{"compound": "RhSi", "space_group": "Pnma", "system": "added Cl atom, having taken the site of one Si, which it pushed off", "method": "r2SCAN", "remark": "may depend on the cell's size", "distance from the Cl defect atom to the nearest Si site of the perfect lattice [angstrom]": 0.49}